First-principles data

Calculations on tetragonal Al2Zn2Mg [No. 139] with r2SCAN yield a ⟨q_Bader⟩(Mg) of 1.58 e, a ⟨q_Bader⟩(Zn) of -1.49 e and a ⟨q_Bader⟩(Al) of 0.70 e. With r2SCAN, we obtain for triclinic Ir4Rh5W [No. 1] a ⟨q_Bader⟩(W) of 1.22 e, a ⟨q_Bader⟩(Rh) of -0.06 e and a ⟨q_Bader⟩(Ir) of -0.23 e. With r2SCAN, we obtain for orthorhombic V5Ti [No. 65] a ⟨q_Bader⟩(Ti) of 0.79 e and a ⟨q_Bader⟩(V) of -0.16 e. With r2SCAN, we obtain for tetragonal TiSr3O5 [No. 140] a ⟨q_Bader⟩(Sr) of 1.59 e, a ⟨q_Bader⟩(Ti) of 2.13 e and a ⟨q_Bader⟩(O) of -1.38 e. With r2SCAN, we obtain for orthorhombic Fe3Y2Ge4 [No. 64] a ⟨q_Bader⟩(Y) of 1.61 e, a ⟨q_Bader⟩(Fe) of 0.06 e and a ⟨q_Bader⟩(Ge) of -0.85 e. With r2SCAN, we obtain for SrNi5Ge2 [Immm] a ⟨q_Bader⟩(Sr) of 1.32 e, a ⟨q_Bader⟩(Ni) of -0.20 e and a ⟨q_Bader⟩(Ge) of -0.17 e. Calculations on tetragonal InRh4Mg2Sc [No. 123] with r2SCAN yield a ⟨q_Bader⟩(Sc) of 1.58 e, a ⟨q_Bader⟩(Mg) of 1.59 e, a ⟨q_Bader⟩(Rh) of -1.31 e and a ⟨q_Bader⟩(In) of 0.48 e. With r2SCAN+rVV10, we obtain for tetragonal MgCaK2As2 [No. 115] a ⟨q_Bader⟩(K) of 0.75 e, a ⟨q_Bader⟩(Ca) of 1.34 e, a ⟨q_Bader⟩(Mg) of 1.51 e and a ⟨q_Bader⟩(As) of -2.18 e. Calculations on monoclinic CePb3Li2Se6 [No. 12] with r2SCAN+rVV10 yield a ⟨q_Bader⟩(Li) of 0.91 e, a ⟨q_Bader⟩(Pb) of 0.96 e, a ⟨q_Bader⟩(Ce) of 1.82 e and a ⟨q_Bader⟩(Se) of -1.09 e. Calculations on K3Yb(PO4)2 [C2/m] with r2SCAN yield a ⟨q_Bader⟩(K) of 0.87 e, a ⟨q_Bader⟩(Yb) of 2.25 e, a ⟨q_Bader⟩(P) of 3.86 e and a ⟨q_Bader⟩(O) of -1.57 e. Calculations on monoclinic GaRuLa2 [No. 11] with r2SCAN yield a ⟨q_Bader⟩(La) of 1.14 e, a ⟨q_Bader⟩(Ru) of -1.47 e and a ⟨q_Bader⟩(Ga) of -0.80 e. With r2SCAN, we obtain for Li6Po2Se [I4/mmm] a ⟨q_Bader⟩(Li) of 0.88 e, a ⟨q_Bader⟩(Po) of -1.74 e and a ⟨q_Bader⟩(Se) of -1.79 e.